Calculated properties

compound  symmetry  method  formation energy [eV per atom]
Sr$_{10}$As$_{5}$ClBr$_{4}$  R-3m  PET-OMat-S (machine-learned potential)  -1.7